DFT results

- cubic MgO (210) slab model (rock salt, Fm-3m, 16 cation layers, no substrate), 2×1 slab model with a 39 Å² cross section, 2 H2O added to each of its two faces: r²SCAN+rVV10 (remark: not checked against measurements) surface stress fxx (x along the 8.37 Å cell edge, tensile > 0) 0.54 N/m, surface stress τ transverse to the 8.37 Å unit-cell edge (τ > 0 tensile) -0.45 N/m, shear surface stress along the 8.37 Å cell edge (absolute value) 0.33 N/m